Computed values

PBEsol ΔSCF on r2SCAN+rVV10 geometries gives an N atom (bonded to 3 C; one of 2 alike) of intact adsorbed 1,3-dimethylimidazol-2-ylidene on pristine TiN(100) (adsorbate coverage of 0.86 per nm²) (remark: its lab check passed, but had no case like this; the hole is probably overscreened in this small cell) a N 1s binding energy (referenced to the Fermi level, calibrated to one measured line) of 401.69 eV and a N 1s binding energy shift relative to the substrate peak of 4.26 eV.
ωB97M-V/SMD//B3LYP-D4 gives the aqueous cleavage of the Sn-O bond of Sn(OH)3-OSn(OH)2CH3 (a cluster model of a tin-oxo resist) by H2O2 (keeping its O-O bond) (3 further explicit waters, etchant at 1 mol/L, a path on which the metal first binds the new group) (remark: this method missed its lab check; rough, as its top isn't a saddle; the metal has fewer neighbors than in many solids, so may react far more easily than its film; the metal may hold too few waters; ωB97M-V's barriers on metals are below measured ones; forms with a further bridge, which can be much lower, were left out) an effective activation Gibbs energy at 25 °C (maximum rise above the lowest preceding minimum, reactants included) of 54.3 kJ/mol and a lg(k/s⁻¹) per bond from Eyring theory at 25 °C and c(etchant) = 1 mol/L of 3.3.